DFT results

Formula & System & Method & Remark & Calculated mean energy of the minority-spin In p level in the gap (above the valence band edge) [eV] & Calculated bottom of the minority-spin In p level in the gap (above the valence band edge) [eV] & Calculated top of the minority-spin In p level in the gap (above the valence band edge) [eV] & Filling of the minority-spin In p level in the gap [%] & Share on In of the minority-spin In p level in the gap [%] \\
\hline
In-doped 3C-SiC (F-43m, 4.5×10²⁰ cm⁻³, 0.926% of C sites substituted) & neutral dopants arranged periodically, fixed undoped r2SCAN cell, without spin-orbit interaction & r2SCAN & not checked against measurements & 1.48 & 1.42 & 1.54 & 67 & 31 \\